Within HSE06, the (101) face of Ga4Rh5Fe [P4/mmm, no. 123] (film thickness 11.7 Å) is found to have a density of states within about 0.2 eV of the Fermi level of 0.166 states/eV per atom, a spin polarisation near the Fermi level of -1.55 % and a largest spin moment on one atom of 3.701 μB.
Within SOGGA11, PtKRbTe2 [Imm2, no. 44] is found to have a shear modulus (Hill average) of 7.45 GPa, a Young's modulus (Hill average) of 19.49 GPa, a Poisson's ratio (Hill average) of 0.308, a longitudinal speed of sound in a polycrystal of 2.375 km/s, a transverse speed of sound in a polycrystal of 1.251 km/s and an elastic Debye temperature of 121.7 K.